Simulation summary

Bi2NiSm5 in #55, face: (1 0 0) / r²SCAN / γ_(100) for the most stable termination: 0.80 J m⁻² / work function of the most stable (100) termination: 2.83 eV
SrTh2Zr6N9 in C2/m, face: (1 0 0) / r²SCAN / γ_(100) for the most stable termination: 1.12 J m⁻² / work function of the most stable (100) termination: 1.62 eV
KWO3 in Pm-3m, face: (1 0 0) / r²SCAN / γ_(100) for the most stable termination: 0.44 J m⁻² / work function of the most stable (100) termination: 1.48 eV